1. Pd8Au2As [P4/mmm]: r²SCAN average Bader volume of Pd 15.6 Å^3, average Bader volume of Au 17.5 Å^3, average Bader volume of As 13.6 Å^3
2. Ga₆NZr₁₀ [P3̄1m, no. 162]: r²SCAN gallium electric field gradient (V_zz) 5.77 ×10²¹ V/m², electric field gradient asymmetry η at the gallium nucleus 0.09, magnitude of C_Q(Ga) 23.9 MHz, highest nuclear quadrupole resonance frequency of gallium 11.9 MHz, nitrogen electric field gradient (V_zz) -0.02 ×10²¹ V/m²
3. BaMnSe₃ [P6₃/mmc, no. 194]: r²SCAN+rVV10 volume 25.0 Å³/atom
4. In₂Ni₂Y [P4/nmm, no. 129]: r²SCAN ratio of absorption cross-section to particle volume for a small sphere suspended in water at wavelengths of 400 to 700 nm 24 μm²/μm³, ratio of absorption cross-section to particle volume for a small sphere suspended in water at wavelengths of 700 to 1350 nm 6.4 μm²/μm³